Computed values

Task: estimate the r2SCAN + T-matrix and Boltzmann transport result for a substitutional fluorine impurity in carbon (Fd-3m) (charge 0, 1 unpaired e⁻, defect conc. 1E20/cm³) (remark: this method missed its lab check; leaves out scattering by the defect's spin or reorientation).
Answer: decrease in the lattice contribution to the thermal conductivity at 300 K 72 % and 300 K thermal resistivity rise due to defects 1.1 m K/kW

Q: What does optB88-vdW//rev-vdW-DF2 give for the reaction RuCl2(CO)3(g) + H2O(g) → Ru(s) + 3 CO(g) + 1/2 O2(g) + 2 HCl(g) (remark: this method missed its lab check, putting depositions too far uphill)?
A: The reaction energy from total electronic energies is 4.67 eV, the Δ<sub>r</sub>G at 200 °C, p<sub>i</sub> = 1 bar for every gas is 2.08 eV, the Δ<sub>r</sub>G at 300 °C, p<sub>i</sub> = 1 bar for every gas is 1.61 eV and the Δ<sub>r</sub>G at 400 °C, p<sub>i</sub> = 1 bar for every gas is 1.15 eV.